Simulation summary

Within HSE06 on r2SCAN geometries, an O atom (bonded to 2 In and 1 Zn; 3.11 Å from the defect) at an O vacancy (charge 0; the missing O was bonded to 2 In and 1 Ga; nearest metals In at 1.7 Å, Ga at 1.7 Å, In at 1.8 Å, Zn at 3.4 Å and In at 3.8 Å) in a-InGaZnO4 (low density, 4.75 g/cc) (remark: such values missed their lab check; a learned potential made the glass; the sign means little, as η is near 1) is found to have a ¹⁷O quadrupole coupling C_Q (eQV_zz/h) of 4.55 MHz.